1. MnCuSb2 (No. 164): DFT (r2SCAN) Fermi-level density of states 0.40 per eV per atom
2. Ra2YCu2CoO7 (Pmmm): r2SCAN+U VB1–VB2 splitting in the spin channel of the VBM 0.00 eV
3. Hf2Mo2C3 (No. 12): DFT (r2SCAN) formation energy per atom -0.63 eV atom⁻¹
4. C4H6N2O6 (No. 2): r2SCAN+rVV10 shifted to the HSE06 gap direct absorption onset at α = 1 μm⁻¹ 4.98 eV, calculated blueshift of the absorption onset from the bandgap 0.23 eV, direct absorption onset at α = 10 μm⁻¹ 5.82 eV, linear absorption coefficient (direct transitions, 589 nm) 0.00 per μm, photovoltaic efficiency limit of a 0.5 μm film from direct optical transitions 0.0 %